Computed values

At the HSE06 level, a complex of scandium replacing magnesium and a vacancy on the magnesium sublattice in rock-salt MgO (charge +1, spin 1, about C2v symmetry, nucleus: Sc with 6 O at 2.04 to 2.18 Å, part of the defect, 4.6 Å from the atom with the most spin) (remark: not checked against measurements; HSE06, which gave the structure, may spread the hole too far) shows a quadrupole coupling eQVzz/h of ⁴⁵Sc of 7.58 MHz and a field-gradient asymmetry η of 0.78. According to DD-PBE0 on HSE06 geometries, a complex of scandium replacing silicon and interstitial oxygen in 4H-SiC (P6<sub>3</sub>mc) (4H polytype, charge +1, spin 1, on the quasi-cubic site of Si, about C1 symmetry, nucleus: Sc with 1 O at 2.03 Å and 5 C at 2.08 to 2.63 Å, part of the defect, 2.48 Å from the atom with the most spin) (remark: not checked against measurements; the ground state is unsure) has a quadrupole coupling eQVzz/h of ⁴⁵Sc of 31.0 MHz. According to PBEsol on HSE06 geometries, scandium replacing silicon in Si<sub>2</sub>N<sub>2</sub>O (Cmc2<sub>1</sub>) (charge 0, spin 1/2, about C1 symmetry, nucleus: Sc with 1 O at 1.87 Å and 4 N at 1.98 to 2.86 Å, part of the defect, 2.19 Å from the atom with the most spin) (remark: not checked against measurements) has a quadrupole coupling eQVzz/h of ⁴⁵Sc of -51.2 MHz. At the HSE06 level, a complex of scandium replacing aluminum and a vacancy on the aluminum sublattice in w-AlN (charge 0, spin 3/2, about Cs symmetry, nucleus: Sc with 4 N at 2.00 to 2.11 Å, part of the defect, 4.44 Å from the atom with the most spin) (remark: not checked against measurements) shows a quadrupole coupling eQVzz/h of ⁴⁵Sc of -18.8 MHz and a field-gradient asymmetry η of 0.43.